Computed values

- one H sitting in an O vacancy of amorphous In-Sn oxide having In:Sn = 5:1, mean across sites: HSE06 (relaxed in HSE06) + transition-state theory with r²SCAN prefactors (remark: a learned potential made the glass; not checked against measurements; in r2SCAN it would probably ionise first at some sites) log10 hopping rate [s⁻¹], metal-bound H to OH, lowest-Ea hop, charge state +1, 100 °C -1.5, log10 hopping rate [s⁻¹], metal-bound H to OH, lowest-Ea hop, charge state +1, 250 °C 2.7, log10 hopping rate [s⁻¹], metal-bound H to OH, lowest-Ea hop, charge state +1, 400 °C 5.1
- molecule of H₂ occupying an interstice in an amorphous oxide of Ga and Zn in the atomic ratio 2:1, void-adjacent site average: HSE06 + transition-state theory with r²SCAN prefactors (remark: a learned potential made the glass; not checked against measurements) log10(Γ/s⁻¹) for H₂ site-to-site hopping via the lowest barrier, q = 0, T = 100 °C 1.7, log10(Γ/s⁻¹) for H₂ site-to-site hopping via the lowest barrier, q = 0, T = 250 °C 4.6, log10(Γ/s⁻¹) for H₂ site-to-site hopping via the lowest barrier, q = 0, T = 400 °C 6.2
- a-InGaZnO (In:Ga:Zn = 1:2:1) with one O atom replaced by F, mean across sites: HSE06 (relaxed in HSE06) + transition-state theory with r²SCAN prefactors (remark: a learned potential made the glass; not checked against measurements; a lower hop is often missed; one hop doesn't show how mobile it is) log10 k_hop for F relocating by its lowest-barrier hop, k in s⁻¹, q = +1, 100 °C -10.9, log10 k_hop for F relocating by its lowest-barrier hop, k in s⁻¹, q = +1, 250 °C -4.0, log10 k_hop for F relocating by its lowest-barrier hop, k in s⁻¹, q = +1, 400 °C -0.2
- an O vacancy holding one H in amorphous In-Sc oxide (In:Sc = 5:1), mean over sites: HSE06 (relaxed in HSE06) + transition-state theory with r²SCAN prefactors (remark: a learned potential made the glass; not checked against measurements; in r2SCAN it would probably ionise first at some sites) log10 hopping rate [s⁻¹], metal-bound H to OH, lowest-Ea hop, charge state +1, 100 °C -5.8, log10 hopping rate [s⁻¹], metal-bound H to OH, lowest-Ea hop, charge state +1, 250 °C -0.4, log10 hopping rate [s⁻¹], metal-bound H to OH, lowest-Ea hop, charge state +1, 400 °C 2.7
- interstitial O in amorphous InGaZnO4 of low density (5.53 g/cm³), mean over sites: r²SCAN + transition-state theory (remark: a learned potential made the glass; not checked against measurements; it may sooner change its charge at most sites; a lower hop is often missed) log10(rate/s⁻¹) of O-O bond migration to a new O pair, lowest barrier, q = 0, T = 100 °C -2.0, log10(rate/s⁻¹) of O-O bond migration to a new O pair, lowest barrier, q = 0, T = 250 °C 2.3, log10(rate/s⁻¹) of O-O bond migration to a new O pair, lowest barrier, q = 0, T = 400 °C 4.7
- an interstitial H2 molecule in amorphous In-Ga-Zn oxide (In:Ga:Zn = 3:1:1), mean over sites beside voids: HSE06 + transition-state theory with r²SCAN prefactors (remark: a learned potential made the glass; not checked against measurements) log10(Γ/s⁻¹) for H₂ site-to-site hopping via the lowest barrier, q = 0, T = 100 °C -1.8, log10(Γ/s⁻¹) for H₂ site-to-site hopping via the lowest barrier, q = 0, T = 250 °C 2.2, log10(Γ/s⁻¹) for H₂ site-to-site hopping via the lowest barrier, q = 0, T = 400 °C 4.4
- interstitial oxygen in amorphous indium gallium zinc oxide (In:Ga:Zn = 2:1:2), mean across sites: HSE06 + transition-state theory with r²SCAN prefactors (remark: a learned potential made the glass; not checked against measurements; it may sooner change its charge at most sites; a lower hop is often missed) log10(rate/s⁻¹) of O-O bond migration to a new O pair, lowest barrier, q = 0, T = 100 °C -5.8, log10(rate/s⁻¹) of O-O bond migration to a new O pair, lowest barrier, q = 0, T = 250 °C -0.4, log10(rate/s⁻¹) of O-O bond migration to a new O pair, lowest barrier, q = 0, T = 400 °C 2.6
- interstitial H in non-crystalline In-Y oxide of metal ratio In:Y = 5:1, mean across sites: HSE06 (relaxed in HSE06) + transition-state theory with r²SCAN prefactors (remark: a learned potential made the glass; not checked against measurements; only 4 of 12 sites gave a value; a larger cell would probably lower r2SCAN's barrier at some sites) log10 hopping rate [s⁻¹], metal-bound H to OH, lowest-Ea hop, charge state -1, 100 °C 0.4, log10 hopping rate [s⁻¹], metal-bound H to OH, lowest-Ea hop, charge state -1, 250 °C 4.1, log10 hopping rate [s⁻¹], metal-bound H to OH, lowest-Ea hop, charge state -1, 400 °C 6.2
- interstitial O in non-crystalline In-Zn oxide of metal ratio In:Zn = 5:1, mean across sites: DD-PBE0 + transition-state theory with r²SCAN prefactors (remark: a learned potential made the glass; not checked against measurements; it may sooner change its charge at most sites; a lower hop is often missed) log10(rate/s⁻¹) of O-O bond migration to a new O pair, lowest barrier, q = 0, T = 100 °C -7.1, log10(rate/s⁻¹) of O-O bond migration to a new O pair, lowest barrier, q = 0, T = 250 °C -1.3, log10(rate/s⁻¹) of O-O bond migration to a new O pair, lowest barrier, q = 0, T = 400 °C 1.9
- H_O (one H on an O site) in amorphous In-Ga-Mg oxide with In:Ga:Mg = 1:1:1, mean across sites: DD-PBE0 + transition-state theory with r²SCAN prefactors (remark: a learned potential made the glass; not checked against measurements) log10 hopping rate [s⁻¹], metal-bound H to OH, lowest-Ea hop, charge state +1, 100 °C -1.4, log10 hopping rate [s⁻¹], metal-bound H to OH, lowest-Ea hop, charge state +1, 250 °C 2.8, log10 hopping rate [s⁻¹], metal-bound H to OH, lowest-Ea hop, charge state +1, 400 °C 5.1
- O vacancy in amorphous In–Ga–Zn–O with a cation ratio In:Ga:Zn of 1:4:1, mean across sites: HISS + transition-state theory with r²SCAN prefactors (remark: a learned potential made the glass; not checked against measurements; in r2SCAN it would probably ionise first at most sites; a larger cell would probably lower r2SCAN's barrier at most sites) common logarithm of the vacancy jump frequency in s⁻¹ over the lowest barrier, charge state 0, at 100 °C -16.6, common logarithm of the vacancy jump frequency in s⁻¹ over the lowest barrier, charge state 0, at 250 °C -7.8, common logarithm of the vacancy jump frequency in s⁻¹ over the lowest barrier, charge state 0, at 400 °C -2.9
- an O vacancy in amorphous In-Mg oxide (In:Mg = 5:1), mean over sites: DD-PBE0 + transition-state theory with r²SCAN prefactors (remark: a learned potential made the glass; not checked against measurements; only 6 of 24 sites gave a value; in r2SCAN it would probably ionise first at most sites; a larger cell would probably lower r2SCAN's barrier at most sites) common logarithm of the vacancy jump frequency in s⁻¹ over the lowest barrier, charge state 0, at 100 °C -7.9, common logarithm of the vacancy jump frequency in s⁻¹ over the lowest barrier, charge state 0, at 250 °C -1.7, common logarithm of the vacancy jump frequency in s⁻¹ over the lowest barrier, charge state 0, at 400 °C 1.7
- interstitial hydrogen in amorphous indium tungsten zinc oxide (In:W:Zn = 3:1:2), mean across sites: HISS + transition-state theory with r²SCAN prefactors (remark: a learned potential made the glass; not checked against measurements) log10 k_hop(100 °C) in s⁻¹, minimum-Ea H⁺ transfer to a neighbouring O, defect charge +1 3.3, log10 k_hop(250 °C) in s⁻¹, minimum-Ea H⁺ transfer to a neighbouring O, defect charge +1 6.0, log10 k_hop(400 °C) in s⁻¹, minimum-Ea H⁺ transfer to a neighbouring O, defect charge +1 7.6
- interstitial H in non-crystalline In-W oxide of metal ratio In:W = 5:1, mean across sites: HSE06 (relaxed in HSE06) + transition-state theory with r²SCAN prefactors (remark: a learned potential made the glass; not checked against measurements; leaves out hops that are too fast for the theory, which lowers the mean) log10 k_hop(250 °C) in s⁻¹, minimum-Ea H⁺ transfer to a neighbouring O, defect charge +1 5.6, log10 k_hop(400 °C) in s⁻¹, minimum-Ea H⁺ transfer to a neighbouring O, defect charge +1 7.2
- interstitial Cl in non-crystalline In-Ga oxide of metal ratio In:Ga = 1:2, mean across sites: r²SCAN + transition-state theory (remark: a learned potential made the glass; not checked against measurements; a lower hop is often missed; one hop doesn't show how mobile it is) log10 k_hop for Cl relocating by its lowest-barrier hop, k in s⁻¹, q = -1, 100 °C -6.3, log10 k_hop for Cl relocating by its lowest-barrier hop, k in s⁻¹, q = -1, 250 °C -0.8, log10 k_hop for Cl relocating by its lowest-barrier hop, k in s⁻¹, q = -1, 400 °C 2.3